| Formula | Symmetry | Functional | Result |
|---|---|---|---|
| Co2 In2 Pt1 Sc5 | P4/mbm | DFT-r2SCAN | C$_{11}$ 116 GPa; C$_{12}$ 87.7 GPa; C$_{13}$ 67.5 GPa; C$_{33}$ 154 GPa; C$_{44}$ 50.6 GPa; C$_{66}$ 37.8 GPa |
| Cs3 Dy2 La1 Se6 | C2/m | r²SCAN+rVV10 shifted to the HSE06 gap | zero-frequency electronic refractive index 2.27; electronic dielectric constant 5.14; real part of the complex refractive index at 589 nm 2.41; optical anisotropy Δn in the long-wavelength limit 0.076; double refraction for 589 nm light 0.105; Abbe number V$_{d}$ 11 |
| Al1 Au1 Sr1 Zn2 | Imm2 | DFT-r2SCAN | nearest-neighbour spacing d(Zn–Zn) 2.56 Å; first-neighbor distance r(Au–Al) 2.59 Å; first-neighbor distance r(Sr–Zn) 3.34 Å |
| Cl6 Cs2 Fe1 Pb1 | Immm | r²SCAN+U+rVV10 | splitting between the top valence band and the next same-spin band 0.13 eV |